Simulation summary

Q: What does r2SCAN+rVV10 give for GaSiTe [R-3m]?
A: The shear modulus is 25 GPa and the modulus of elasticity in tension is 60 GPa.

Q: What does r2SCAN give for ScZr3 [P6_3/mmc]?
A: The shear modulus is 47 GPa and the modulus of elasticity in tension is 118 GPa.

Task: estimate the r2SCAN result for Sc2Co [I4/mcm].
Answer: shear modulus 12 GPa and modulus of elasticity in tension 35 GPa

Task: estimate the r2SCAN result for L21 Co2MnGa.
Answer: shear modulus 103 GPa and modulus of elasticity in tension 261 GPa